{"compound": "In-Ga-Zn oxide (amorphous, 3:2:1 metal atomic ratio)", "system": "O atom (bonded to 1 In and 2 Ga at 1.81 to 2.34 Å), no defects, quench #8", "method": "LAK on r2SCAN geometries", "remark": "such values missed their lab check; a learned potential made the glass", "NQCC C_Q for ¹⁷O [MHz]": 4.91}
{"compound": "initially bare GaN(10-10), after adsorbing 18.3 H per nm²", "system": "0.99 nm² cell", "method": "r2SCAN+rVV10", "remark": "a rebuilt layer, which a real surface needn't reach; from a provisional projection", "back-bond strength as mean ICOHP before modification, N–Ga bonds that stay intact at surface N bonding to 1 added H [eV]": -6.70, "mean ICOHP per intact N–Ga back bond in the modified surface, surface N carrying 1 added H [eV]": -5.61}
{"compound": "MoCl5 adsorbed on bare Ta(110)", "system": "coverage 0.81 per nm², reacted: split into Mo (on Ta) and 5 × Cl (on Ta), 5 Mo-Cl bonds opened", "method": "r2SCAN+rVV10", "remark": "this method missed its lab check; other products may be lower", "reactive chemisorption energy, gas-phase reference (negative = exothermic) [eV]": -10.94}
{"compound": "amorphous indium-zinc oxide (2:1 In:Zn)", "system": "O atom (bonded to 2 In and 2 Zn; 3.02 Å from the defect) at interstitial H (charge +1; as a hydroxyl; nearest metals Zn at 2.4 Å, Zn at 2.5 Å, In at 2.6 Å, Zn at 2.6 Å and Zn at 3.0 Å)", "method": "HSE06 on r2SCAN geometries", "remark": "such values missed their lab check; a learned potential made the glass", "NQCC C_Q for ¹⁷O [MHz]": -2.03}
{"compound": "tetragonal CuAl₂", "space_group": "I4/mcm", "system": "random substitution of copper by platinum, c = 11.9/100 per lattice site, or 36% relative to Cu sites only, static ions, directional average", "method": "r2SCAN + Kubo-Greenwood on PBEsol geometries", "residual electrical resistivity [micro-ohm cm]": 17.7, "concentration-normalised residual resistivity of the defects [μΩ cm per % of sites]": 1.5}
{"compound": "the reaction SiH3N(CH3)2* → SiH2N(CH3)2* + H* on Si-terminated Mo3Si(110) precovered with 5.9 I per nm²", "system": "1.35 nm² cell", "method": "RPBE//rev-vdW-DF2", "remark": "the layer rearranges into a higher form than its reference, and a lower one may exist; getting through the layer probably has a higher barrier; the reactant is unbound in this method, so this means little", "forward activation barrier from the adsorbed reactant [eV]": 2.21}
{"compound": "adsorbate-free Si₀.₅Ge₀.₅(100)-p(2×2) (buckled dimers)", "system": "etch step (*Ge)(*GeCl)(*Si)SiCl → the surface without it + SiCl2(g) (SiCl2 leaving, with its neighbour's Cl; once the site has reacted with 1 Cl2), 1.22 nm² supercell", "method": "r2SCAN+rVV10", "remark": "this method missed its lab check on desorption; for the first to leave a perfect terrace; one random arrangement of the alloy", "rxn energy (to sep. products) [eV]": 4.42}
{"compound": "aqueous-phase [Ta(C₆H₁₀NO₄)(OH)₂(H₂O)]", "system": "distorted pentagonal bipyramidal, singlet, ligand bound by 2 alcohol O, 1 amine N and 1 carboxyl O; ligand, in any protonation state: bicinate", "method": "B3LYP-D4/C-PCM with no outer waters", "bond distance d(O–H) for the H with the most positive atomic charge [Å]": 0.971, "vibrational ZPE [kJ/mol]": 584.8, "Ta coordination number": 7}
{"compound": "GaN:Zn,Ge (8.33 and 8.33 cat%, respectively), layered hexagonal structure with the layers fixed flat", "system": "unstressed, disorder represented by a single Ga₄₀Zn₄Ge₄N₄₈ quasirandom cell", "method": "r2SCAN+rVV10", "remark": "not checked against measurements", "energy above the wurtzite phase [meV per formula unit]": 454.9}
{"compound": "W(s) growth from the gas-phase reactants W(CO)₆ + 6 CH₃OH with 12 HCHO as the gaseous by-product", "method": "ωB97M(2) with measured sublimation enthalpies", "remark": "the same calculation in ωB97M-V missed its lab check", "298 K reaction enthalpy [eV]": 9.33}
{"compound": "In-Ga-Zn oxide (amorphous, 1:4:1 metal atomic ratio)", "system": "Ga atom (neighbours O at 1.83, 1.87, 1.88 and 1.90 Å; nearest metal In at 3.11 Å; 6.9 Å from the defect) at an O vacancy holding one H (charge 0; as H on metal; the missing O was bonded to 1 In and 2 Ga; nearest metals Ga at 1.7 Å, Ga at 2.1 Å, In at 3.0 Å, Ga at 3.2 Å and Ga at 3.3 Å)", "method": "HSE06 on r2SCAN geometries", "remark": "not checked against measurements; a learned potential made the glass; it may ionize in a larger cell; this method's Ga and In couplings were 30 to 70% too small in two measured radicals; the isotropic part lacks core polarization; this form is never the stable one in HSE06", "isotropic hyperfine coupling a_iso of gallium-69 [MHz]": 101, "⁶⁹Ga principal hyperfine coupling (smallest in magnitude) [MHz]": 99.0, "intermediate-magnitude ⁶⁹Ga A-tensor principal component [MHz]": 99.0, "largest-magnitude principal value of the ⁶⁹Ga hyperfine tensor [MHz]": 107}
{"compound": "CH₃CHCHC(CH₃)O_ads → CH₃CCHC(CH₃)O_ads + H_ads on aluminum-terminated Ni₂Al₃(10-11)", "method": "rev-vdW-DF2", "remark": "this method missed its lab check", "forward activation barrier from the adsorbed reactant [eV]": 1.60, "energy of the activated complex relative to the reactant in the gas phase [eV]": -1.58}
{"compound": "reaction Ir(cod)(Cp)* → Ir(cyclo[CCH2CH2CHCHCH2CH2CH])(Cp)* + H* on Ir(211) precovered with 7.7 O per nm²", "system": "1.82 nm² cell, cod: 1,5-cyclooctadiene", "method": "r2SCAN+rVV10//rev-vdW-DF2", "remark": "the same calculation in rev-vdW-DF2 missed its lab check on clean surfaces' barriers; the barrier may be too high, as the path starts above the reactants' lowest state; the barrier may be too low, as DFT didn't follow the whole path; any barrier to entering the layer is left out; DFT didn't follow the whole path", "energy of the activated complex relative to the reactant in the gas phase [eV]": -1.02}
{"compound": "gaseous TaHF", "system": "name: fluorohydridotantalum", "method": "binary-encounter-Bethe (BEB) theory on G0W0 levels//ωB97X-D3(BJ)", "remark": "not checked against measurements; a ground state's spin is unsure", "maximum total EI cross section [Å²]": 7.63, "electron energy at the ionization cross section maximum [eV]": 68}
{"compound": "Os/Pt(100) (single adatom)", "method": "transition-state theory on RPBE with r2SCAN+rVV10's prefactor", "remark": "the same calculation in r2SCAN+rVV10 missed its lab check on barriers; the adatom is metastable, as it's lower once it enters or rearranges the surface; the prefactor is assumed, and may be tenfold off; only a scale, as the barrier is under 3 kT", "per-path rate constant for adatom exchange with a surface atom at 25 °C [s⁻¹]": 2.1e+11, "per-path rate constant for adatom exchange with a surface atom at 100 °C [s⁻¹]": 3.5e+11, "per-path rate constant for adatom exchange with a surface atom at 250 °C [s⁻¹]": 6.2e+11, "per-path rate constant for adatom exchange with a surface atom at 400 °C [s⁻¹]": 8.6e+11}
{"compound": "cubic CoSi", "space_group": "P2₁3", "system": "B20 prototype", "method": "r2SCAN", "a-axis length [Å]": 4.380, "experiment": "a = 4.447 Å (FeSi type (B20), X-ray diffraction)"}
{"compound": "Si-H scission in SiH(CH₃)₂-H, a cluster model of hydrogen-rich SiC or SiCO, by HF₂⁻ in water", "system": "direct reaction in 1 M etchant without forming an adduct, 3 extra explicit solvent waters", "method": "B3LYP-D4/C-PCM", "remark": "this method missed its lab check", "rise in G at 25 °C evaluated between the same two points as the ωB97M-V barrier [kJ/mol]": 99.9}
{"compound": "aqueous-phase HF attack that cleaves the Sn–O bond of the Sn-silicate model cluster SnF₃-OSi(OH)₃", "system": "3 additional explicit waters, etchant concentration 1 mol/L, via initial coordination of the entering group to the metal", "method": "r2SCAN-D4/SMD//B3LYP-D4", "remark": "this method missed its lab check; includes the metal's uptake of water; the metal may hold too few waters; forms with a further bridge, which can be much lower, were left out", "ΔG_RC relative to isolated reactants (T = 25 °C) [kJ/mol]": -119.1, "free energy of the Sn–F bond-forming transition state TS1 relative to the isolated reactants at 25 °C [kJ/mol]": -72.4, "Gibbs energy change at 25 °C from the separated reactants to the first intermediate (bond uncleaved, metal bearing a new group other than water) [kJ/mol]": -132.3, "relative Gibbs energy of TS2 (hydrogen transfer, 25 °C, separated reactants as zero) [kJ/mol]": -129.7, "free energy of intermediate 2, with the bond unbroken and a new non-aqua ligand on the metal centre, relative to the isolated reactants at 25 °C [kJ/mol]": -137.4, "G(TS3, Sn-O breaking) − ΣG(isolated reactants) at 25 °C [kJ/mol]": -82.3}
{"compound": "bare Co(0001)", "system": "intact adsorbed NMe3, coverage 1.19 per nm²", "method": "r2SCAN on r2SCAN+rVV10 geometries", "adsorbate-modified work function [eV]": 3.71}
{"compound": "quartz-type GeO₂", "system": "Al(Ge)–N(O), charge +1, C1 symmetry, local vibrational mode: the 5th highest of 5 found about its light atoms, in a phonon gap", "method": "r2SCAN", "remark": "its lab check passed, but had no case like this", "change in harmonic vibrational frequency on ¹⁵N labelling of the ¹⁴N atom of the defect [cm-1]": -3.2}
{"compound": "beta-Ga₂O₃", "space_group": "C2/m", "system": "Cl(O)–Mg(Ga), global-minimum configuration found for each charge state", "method": "r2SCAN", "remark": "not checked against measurements", "relaxation volume ΔV_rel of the 0 charge state [Å³]": 12.0, "slope of the defect formation energy versus biaxial strain in the (001) plane (tensile positive) for charge state 0 [meV/%]": -148, "strain coefficient of the formation energy for uniaxial stress along [100], tension positive, charge state q = 0 [meV/%]": -29}
{"compound": "Ge(100)-(2×1), with one SH and one H on each dimer, and every SH on the same side of the row", "system": "O atom (in ClMoO2; bonded to Mo; one of 2 alike) of the adsorbed product of the step S-H* + MoO2Cl2 → S-MoO2Cl* + HCl, coverage 0.78 per nm²", "method": "r2SCAN on r2SCAN+rVV10 geometries", "remark": "the product may have lower forms", "ground-state q_Bader(O) [e]": -0.88}
{"compound": "La atom dissolved interstitially in amorphous ZrB₂", "system": "relaxed from the largest voids, site-averaged", "method": "RPBE on r2SCAN geometries", "remark": "not checked against measurements; a learned potential made the glass", "heat of solution relative to bulk La [eV]": 2.08}
{"compound": "Ba-Nb co-doped m-Hf₀.₅Zr₀.₅O₂ (P21/c), 6.25 cat% Ba and 12.5 cat% Nb", "system": "unstressed, disorder represented by a single Hf₁₃Zr₁₃Nb₄Ba₂O₆₄ quasirandom cell", "method": "HSE06", "remark": "not checked against measurements; the monoclinic phase is strongly distorted", "calculated VBM–CBM gap (counting any defect levels) [eV]": 4.42}